Computed values

crystal & system & functional & remark & O K-edge XAS onset shift vs. the same atom in the defect-free structure [eV] & shift of the intensity-weighted mean energy of the O K-edge absorption vs. the same atom with the defect absent [eV] \\
\hline
amorphous In-Ga-Zn oxide (In:Ga:Zn = 1:4:1) & O atom (neighbours Ga at 1.88 Å (which has 4 O), Ga at 1.93 Å (4 O), In at 2.31 Å (6 O); 2.22 Å from the defect) at an O vacancy (charge +2; the missing O was bonded to 1 Ga and 2 Zn; nearest metals Ga at 2.2 Å, Zn at 2.4 Å, Zn at 2.6 Å, Ga at 3.2 Å and Ga at 3.5 Å) & r2SCAN with a full core hole & such values missed their lab check; a learned potential made the glass; includes a lasting rearrangement of the glass & -0.26 & 0.22 \\
InGaZnO₄ in a low-density amorphous state at 5.53 g/cm³ & O atom (neighbours Zn at 1.96 Å (which has 4 O), Zn at 2.14 Å (4 O), In at 2.14 Å (6 O), In at 2.21 Å (3 O); 2.95 Å from the defect) at an O vacancy (charge 0; the missing O was bonded to 2 In and 1 Zn; nearest metals In at 1.6 Å, In at 1.9 Å, Zn at 3.4 Å, Zn at 3.4 Å and Zn at 3.5 Å) & r2SCAN with a full core hole & such values missed their lab check; a learned potential made the glass & 0.03 & -0.26 \\